Crystal  System  Functional  Remark  Result
MoCl5 on Mo(110) with 3.6 preadsorbed CH3 per nm²  surface cell area 1.12 nm²  rev-vdW-DF2  a bond is so stretched that an adsorbate may be little more than its pieces; an adsorbed state may be short-lived; it may split as it lands  q_ads (Bader) -1.78 e; work function change upon adsorption, ΔΦ 1.04 eV; highest adsorbate normal-mode frequency (harmonic approximation) 335 1/cm
Cr(CO)6 on an initially clean (111) surface of CoSi2, topmost layers Si-Co-Si  molecular adsorption, coverage 0.91 nm⁻²  r²SCAN+rVV10  -  adsorbate net charge from Bader analysis -0.06 e; adsorption-induced work function change -0.08 eV
ring-C6 adsorbed on Si-terminated NbSi2(10-12)  ring-C6: a ring of bare carbon atoms  rev-vdW-DF2  the surface itself rearranges  q_ads (Bader) -3.86 e; work function change upon adsorption at one adsorbate per 1.53 nm² -0.12 eV; highest adsorbate normal-mode frequency (harmonic approximation) 1256 1/cm
atomic Ir bound to the oxygen-modified Ir(111) surface (5.8 O adatoms per nm²)  surface cell area 1.03 nm²  rev-vdW-DF2  -  q_ads (Bader) 0.87 e; work function change upon adsorption, ΔΦ -0.29 eV; highest adsorbate normal-mode frequency (harmonic approximation) 258 1/cm
TiHNCl on N/Ti-terminated TiN(100)  -  rev-vdW-DF2  -  q_ads (Bader) -0.76 e; work function change upon adsorption at one adsorbate per 1.07 nm² 0.77 eV; highest adsorbate normal-mode frequency (harmonic approximation) 1311 1/cm
Rh(acac)(CO)2 adsorbed on Rh(111) precovered with 5.7 NH per nm²  1.57 nm² cell, acac: acetylacetonate  rev-vdW-DF2  -  q_ads (Bader) -0.50 e; work function change upon adsorption, ΔΦ 0.23 eV; highest adsorbate normal-mode frequency (harmonic approximation) 3091 1/cm
WCl6 adsorbate on a clean RuAl(110) substrate  molecular adsorption, coverage 1.00 nm⁻²  r²SCAN+rVV10  at best metastable, as a reacted form is lower in r2SCAN+rVV10  adsorbate net charge from Bader analysis -0.98 e; adsorption-induced work function change 0.66 eV
Si-terminated IrSi(011) slab (axes b < a < c) carrying adsorbed SiCl3  -  rev-vdW-DF2  some starts fell apart, so it may be short-lived  q_ads (Bader) 0.07 e; work function change upon adsorption at one adsorbate per 1.57 nm² 0.05 eV; highest adsorbate normal-mode frequency (harmonic approximation) 524 1/cm
PEt3 adsorbed on hydroxylated α-Al2O3(0001), with 15.3 bridging OH per nm²  coverage 0.73 per nm², intact  r²SCAN+rVV10  -  adsorbate net charge from Bader analysis 0.05 e; E_vac(after adsorption) − E_vac(before adsorption) -0.29 eV
CHCO/Co(0001)  -  rev-vdW-DF2  -  q_ads (Bader) -0.89 e; work function change upon adsorption at one adsorbate per 0.85 nm² -0.03 eV; highest adsorbate normal-mode frequency (harmonic approximation) 3001 1/cm
adsorbed oxygen atom on a ruthenium (0001) surface already bearing 1.9 acetylacetonate groups per square nanometer  1.59 nm² cell, acac: acetylacetonate  rev-vdW-DF2  -  q_ads (Bader) -0.88 e; work function change upon adsorption, ΔΦ 0.08 eV; highest adsorbate normal-mode frequency (harmonic approximation) 459 1/cm
FeCp2 adsorbed on bare Cu(111)  coverage 1.14 per nm², intact  r²SCAN+rVV10  -  adsorbate net charge from Bader analysis 0.03 e; adsorption-induced work function change -1.12 eV